Simulation summary

Tricarbonyl(trimethylenemethane)ruthenium adsorbed on a full inhibitor layer of pivalic acid (bound by tBuCOOH + OH* → C5H9O2* + H2O; 0.7 per nm²) on amorphous SiO₂ with a methylated surface, used as a model of SiOCH, having 2.8 Si-CH₃ and 1.4 OH per square nanometer (1.45 nm² cell, gas at 10 Pa) was studied in transition-state theory on rev-vdW-DF2//r2SCAN+rVV10 (remark: not checked against measurements; one patch of a glass that a learned potential made; the slab may have a lower form; with estimated vibrations), where its common logarithm of the fraction of sites occupied by the intact molecule at equilibrium at 250 °C, disregarding reactions equals -9.7.